Simulation summary

r²SCAN+rVV10 predicts that TlBa3I2 in Immm has an absorptive part of the interband relative permittivity at 0.5 eV of 13, an absorptive part of the interband relative permittivity at 0.75 eV of 11, an absorptive part of the interband relative permittivity at 1 eV of 8.9, an absorptive part of the interband relative permittivity at 1.25 eV of 8.5, an absorptive part of the interband relative permittivity at 1.5 eV of 7.9 and an absorptive part of the interband relative permittivity at 2 eV of 6.7. DFT (r2SCAN) predicts that Co4RhIr in Immm has an absorptive part of the interband relative permittivity at 3 eV of 19 and an absorptive part of the interband relative permittivity at 5 eV of 5.8. DFT (r2SCAN) gives YSc2Se4 in Cmcm an absorptive part of the interband relative permittivity at 0.5 eV of 14, an absorptive part of the interband relative permittivity at 0.75 eV of 12, an absorptive part of the interband relative permittivity at 1 eV of 6.4, an absorptive part of the interband relative permittivity at 1.25 eV of 4.5, an absorptive part of the interband relative permittivity at 1.5 eV of 2.1 and an absorptive part of the interband relative permittivity at 2 eV of 0.89. DFT (r2SCAN) predicts that Mg2Rh4Ga3 in C2/m has an absorptive part of the interband relative permittivity at 0.5 eV of 34, an absorptive part of the interband relative permittivity at 0.75 eV of 24, an absorptive part of the interband relative permittivity at 1 eV of 23, an absorptive part of the interband relative permittivity at 1.25 eV of 21, an absorptive part of the interband relative permittivity at 1.5 eV of 21 and an absorptive part of the interband relative permittivity at 2 eV of 19. r²SCAN+rVV10 gives ordered In1.75Ga0.25Bi in C2/m an absorptive part of the interband relative permittivity at 3 eV of 13 and an absorptive part of the interband relative permittivity at 5 eV of 3.5. DFT (r2SCAN) predicts that NbFeB4 in P6/mmm has an absorptive part of the interband relative permittivity at 3 eV of 16 and an absorptive part of the interband relative permittivity at 5 eV of 7.8. DFT (r2SCAN) predicts that Ca2Zn6Si3 in P-62m has an absorptive part of the interband relative permittivity at 3 eV of 28 and an absorptive part of the interband relative permittivity at 5 eV of 7.0. DFT (r2SCAN) gives Mg2ZrPt5 in I4/mmm an absorptive part of the interband relative permittivity at 3 eV of 21 and an absorptive part of the interband relative permittivity at 5 eV of 8.1.